First-principles data

Formula; System; Theory; Remark; Result
OH-terminated α-cristobalite SiO₂(101) with 4.9 OH nm⁻² as single silanols; "reaction O-SiH3* + AcOH → O-SiH2(OAc)* + H2 (co-reactant's ligand exchange; following O-H* + SiH3(NiPr2) → O-SiH3* + HNiPr2; the grafted Si is bonded to one O of the surface), 1.63 nm² cell"; r²SCAN+rVV10; not checked against measurements; "reactant adsorption energy (negative if bound) -0.87 eV; energy of the separated products relative to the separated reactants -1.17 eV; overall reaction energy at the most favourable site found (isolated reactants → isolated products) -1.41 eV; reaction energy from isolated reactants to adsorbed products (before desorption) -1.20 eV; E_des of the gas-phase product 0.03 eV"
Si(100)-2×1 fully terminated by H–Si–Si–H dimers; reaction Si-H* + AlMeCl2 → Si-AlCl2* + CH4 (ligand exchange on a hydrogen-ended surface), 1.18 nm² cell; rev-vdW-DF2//r²SCAN+rVV10; not checked against measurements; "reactant adsorption energy (negative if bound) -0.66 eV; energy of the separated products relative to the separated reactants -0.65 eV; reaction energy from isolated reactants to adsorbed products (before desorption) -0.80 eV; E_des of the gas-phase product 0.15 eV"